film of CuAl2(110) (I4/mcm) on C(100) (Fd-3m); r²SCAN+rVV10; shortest distance across the interface 1.95 Å; interface dipole -1.25 eV
film of PdCoO2(01-12) (R-3m) on Cu2HgSiSe4(010) (Pmn21); r²SCAN+rVV10; shortest distance across the interface 2.00 Å; interface dipole 0.28 eV
Fm-3m YSb(100) on Fddd RuAl2(111); r²SCAN+rVV10; shortest distance across the interface 2.58 Å; interface dipole -0.29 eV
film of Mo2N(101) (I41/amd) on CuInTe2(110) (I-42d); r²SCAN+rVV10; shortest distance across the interface 2.63 Å; interface dipole -0.57 eV
P4/mmm TaRu(101) on Pm-3m KMgF3(100); r²SCAN+rVV10; shortest distance across the interface 2.11 Å; interface dipole 1.61 eV
film of Re(10-10) (P63/mmc) on Ca2Si(001) (Pnma); r²SCAN+rVV10; shortest distance across the interface 2.42 Å; interface dipole 2.06 eV
film of La(0001) (P63/mmc) on BaZnO2(10-10) (P3121); r²SCAN+rVV10; shortest distance across the interface 2.27 Å; interface dipole 0.81 eV
Cmcm ZrSi2(010) on Pn-3m SiC2N4(110); r²SCAN+rVV10; shortest distance across the interface 2.09 Å; interface dipole -1.26 eV
film of Y3Ge4(001) (Cmcm) on Nb2O5(100) (C2/c); r²SCAN+rVV10; shortest distance across the interface 2.15 Å; interface dipole -2.19 eV
film of Ta(111) (Im-3m) on In4Sn3O12(001) (P-1); r²SCAN+rVV10; shortest distance across the interface 1.96 Å; interface dipole -0.99 eV
film of VB2(10-11) (P6/mmm) on SrMg2N2(0001) (P-3m1); r²SCAN+rVV10; shortest distance across the interface 2.35 Å; interface dipole 1.49 eV
film of MoSi2(001) (I4/mmm) on GaP(110) (F-43m); r²SCAN+rVV10; shortest distance across the interface 2.28 Å; interface dipole -0.29 eV
film of Be(10-10) (P63/mmc) on ScBO3(10-14) (R-3c); r²SCAN+rVV10; shortest distance across the interface 1.62 Å; interface dipole 0.92 eV
film of Y2C3(110) (I-43d) on SnO2(100) (P42/mnm); r²SCAN+rVV10; shortest distance across the interface 2.09 Å; interface dipole -3.00 eV
film of Ti3O(10-10) (P-31c) on ZnPdF6(01-12) (R-3); r²SCAN+rVV10; shortest distance across the interface 1.75 Å; interface dipole -4.57 eV
film of Sb(0001) (R-3m) on AuSn(0001) (P63/mmc); r²SCAN+rVV10; shortest distance across the interface 2.87 Å; contact potential difference Φ(Sb) − Φ(AuSn) -0.47 eV